Computed values

Q: What does HSE06 on r2SCAN geometries give for interstitial F at the Frank partial of interstitial type in Si (Fd-3m) (Burgers vector 1/3⟨111⟩, line along ⟨110⟩, fault plane (111), core structure: 5/7 ring, with every atom fourfold, one defect per 15.4 Å of line) (remark: the same calculation in r2SCAN missed its lab check)?
A: The binding energy to the dislocation in charge state +1 (positive = attractive) is 1.18 eV and the binding energy to the dislocation in charge state -1 (positive = attractive) is 1.14 eV.

Q: What does transition-state theory on HSE06-D3(BJ)//r2SCAN+rVV10 give for the reaction O-H* + Ru(tmm)(CO)3 → O-Ru(CO)3(tmm·H)* (Ru(tmm)(CO)3 = tricarbonyl(trimethylenemethane)ruthenium) at a full inhibitor layer of acetic acid (bound by AcOH + OH* → C2H3O2* + H2O; 3.4 per nm²) on amorphous SiO2 with 4.1 OH per nm² (1.45 nm² cell, gas at 10 Pa) (remark: not checked against measurements; an unconfirmed saddle; one patch of a glass that a learned potential made; the slab has a lower form; with estimated vibrations)?
A: The base-10 logarithm of the unimolecular rate constant from the adsorbed state in s⁻¹ at 250 °C is -6.5.

Q: What does r2SCAN ΔSCF give for a-InGaZnO₄ at a low density of 5.53 g/cm³ (defects: none) (remark: such values missed their lab check; a learned potential made the glass)?
A: The change in the mean binding-energy difference O 1s less Ga 2p (relative to crystalline β-Ga2O3, mean over 8 quenched samples) is -0.27 eV, the change in the mean binding-energy difference O 1s less Ga 2p (relative to crystalline β-Ga2O3, lowest of 8 quenched samples) is -0.39 eV, the change in the mean binding-energy difference O 1s less Ga 2p (relative to crystalline β-Ga2O3, highest of 8 quenched samples) is -0.17 eV, the spread (1 SD) of the change in the mean O 1s − Ga 2p core-level binding energy separation among 8 quenched structures is 0.08 eV, the change in the mean binding-energy difference O 1s less In 3d (relative to crystalline In2O3, mean over 8 quenched samples) is 0.18 eV and the change in the mean binding-energy difference O 1s less In 3d (relative to crystalline In2O3, lowest of 8 quenched samples) is 0.02 eV.

Q: What does RPBE//r2SCAN+rVV10 give for the reaction NH2(surface) + HCl(g) → Cl(surface) + NH3(g) on β-Si3N4(0001) with 6.0 NH2 and 6.0 NH per nm², after replacing 2.0 NH2 per nm² by Cl (1.50 nm² cell) (remark: not checked against measurements)?
A: The ΔEr averaged over coverage from 0 to this value is -0.51 eV and the incremental reaction energy, averaged from 0.7 per nm² up to this coverage is -0.51 eV.

Task: estimate the DLPNO-CCSD(T)/CBS//B3LYP-D4 plus ωB97M-V/SMD solvation result for the aqueous cleavage of the Si-O bond of SiF2-O in the ring SiF2O(SiH2O) (a cluster model of strained SiO2) by HF (3 further explicit waters, etchant at 1 mol/L, associative path) (remark: this method missed its lab check; no saddle was found, so a constrained structure stands in for it).
Answer: Gibbs free energy of the first transition state (Si-O bond formation and 2 H transfers) relative to the separated reactants at 25 °C 34.6 kJ mol⁻¹

Task: estimate the r2SCAN+rVV10 result for XeF₂ adsorbed on the hydroxylated (110) surface of rutile SnO₂ carrying 4.7 terminal and 4.7 bridging OH per nm² (molecular adsorption, coverage 0.78 nm⁻²).
Answer: net atoms-in-molecules (Bader) charge on the adsorbate 0.00 e and adsorption-induced change in vacuum level, ΔE_vac -0.08 eV

Task: estimate the PBEsol result for substitutional O (O_Si) in the off-centre configuration in Si2 Ta1 (#180) (remark: not checked against measurements).
Answer: E_f − E_f,min for O sites, Ta-rich limit bounded by zero native defect formation energy 0.00 eV, E_f − E_f,min for O sites, Si-rich limit bounded by zero native defect formation energy 3.14 eV and formation energy relative to the most stable O site, at the midpoint of the chemical potential range 0.35 eV

Q: What does rev-vdW-DF2 give for Al_ad on free-standing ML InSe (remark: a shallow level, mostly set by the cell's size; depends on the cell's size; the same atoms are lower as another defect; such values missed their lab check)?
A: The (0/1+) thermodynamic transition level above the valence band edge is 1.13 eV, the (0/1+) thermodynamic transition level below the conduction band edge is 0.33 eV and the vacuum-referenced (+1/0) charge transition level is -5.03 eV.